DFT results

otherwise bare In₂O₃(111) slab in the bixbyite structure carrying 6.8 adsorbed HCl per nm², 1.78 nm² cell by r2SCAN+rVV10 (remark: a rebuilt layer, which a real surface needn't reach; from a provisional projection) => mean ICOHP of the intact back bonds to In before the modification (lifted surface O bonded to 1 H of the added atoms) -4.16 eV, mean ICOHP of the intact back bonds to In after the modification (lifted surface O bonded to 1 H of the added atoms) -3.83 eV